Compound & Symmetry & Case & Functional & Remark & Result \\
\hline
MgZnPt$_6$ & Fm$\bar{3}$m & -2.4% biaxial strain in the (111) plane & hybrid DFT (HSE06) & - & theoretical electronic band gap 0.0 eV \\
Hf2Mn3Fe & R-3m & - & DFT (r2SCAN) & - & density of states N(E) averaged over approximately E$_F$ ± 0.2 eV 0.730 states/eV per atom; degree of spin polarisation around E$_F$ 58.34 %; highest spin magnetic moment among all atomic sites 1.772 μB \\
Ti$_3$NbSi$_2$ & Cmme & - & DFT (PBEsol) & - & enthalpy of formation -0.7 eV/atom \\
CS$_2$ & P4$_2$/mnm & at 1.5 GPa & r2SCAN+D3(BJ) & doubtful & direction-averaged hole mass m$_h$ (harmonic mean) 0.829 m_0 \\
Hf2GeSiO8 & I-4 & +1.5% biaxial strain in the (001) plane & DFT (PBEsol) & - & strain energy per atom 6.640 meV per atom; average in-plane normal stress (+ tensile, − compressive) 7.328 GPa \\
SiSb$_4$Se$_7$ & P$\bar{3}$m1 & - & r2SCAN+rVV10 & - & arithmetic mean of the Voigt and Reuss shear moduli 24.80 GPa; Hill Young's modulus E$_H$ 61.15 GPa; second-order elastic constant C$_{11}$ 96.90 GPa; second-order elastic constant C$_{12}$ 25.31 GPa; second-order elastic constant C$_{13}$ 20.83 GPa \\
K$_2$MnCl$_4$Br$_2$ & I4/mmm & +2.4% uniaxial strain along [001], other dimensions held & GW (G0W0 from r2SCAN) & - & theoretical electronic band gap 2.9 eV \\
C$_{10}$H$_{10}$F$_6$ClN$_2$P & C2/m & - & PET-MAD-S 1.6+D3(BJ) (machine-learned potential) & without LO-TO splitting & highest phonon wavenumber at q = 0 (without LO–TO splitting) 3229 cm^-1 \\
W$_2$TiMoS$_8$ & P3m1 & +1.6% biaxial strain in the (0001) plane & BEEF-vdW & - & strain energy per atom 6.984 meV per atom; average in-plane normal stress (+ tensile, − compressive) 3.592 GPa \\
Mg$_2$In$_2$S$_3$Te$_2$ & P$\bar{3}$m1 & - & SOGGA11-X & - & theoretical smallest direct gap 4.053 eV \\
CsPbI$_3$ & Cmcm & - & DFT (LDA) & - & theoretical smallest direct gap 2.235 eV \\
V$_2$GaC & P6$_3$/mmc & +2% biaxial strain in the (0001) plane & hybrid DFT (HSE06) & - & density of states N(E) averaged over approximately E$_F$ ± 0.2 eV 0.431 states/eV per atom; strain energy per atom 10.84 meV per atom; average in-plane normal stress (+ tensile, − compressive) 6.678 GPa \\